the second transition state in the aqueous cleavage of the Sn-O bond of Sn(OH)3-OSn(OH)3 (a cluster model of SnO2) by HF2⁻, 2 further explicit waters, etchant at 1 mol/L, a path on which the metal first binds the new group; at this point: Sn-F forms
functional: B3LYP-D4/C-PCM
length of the Sn–O bond to the leaving group: 2.134 Å
imaginary-mode frequency νi (magnitude): 86 1/cm
interatomic distance r(Sn-F) for the developing bond: 3.002 Å
attack angle relative to the bond to the leaving group: 74 deg

the second transition state in the aqueous cleavage of the Sn-O bond of SnF3-OSi(OH)3 (a cluster model of a silicate of Sn) by HF, 3 further explicit waters, etchant at 1 mol/L, a path on which the metal first binds the new group; at this point: H transfer
functional: B3LYP-D4/C-PCM
length of the Sn–O bond to the leaving group: 2.120 Å
imaginary-mode frequency νi (magnitude): 300 1/cm

gas-phase reaction of SnCl₂ with CH₃CH(CH₃)OH giving Sn(CH₃CH(CH₃)O)Cl and HCl
functional: ωB97X-D3(BJ)
new Sn–O bond length in the first product: 1.95 Å
MBO(Sn–O) for the new bond in the first product: 0.98
Hirshfeld partial charge on the Sn atom of the first product: 0.50 e
d(H–Cl) of the new bond in the second product: 1.28 Å
MBO of the newly formed H–Cl bond in product 2: 0.99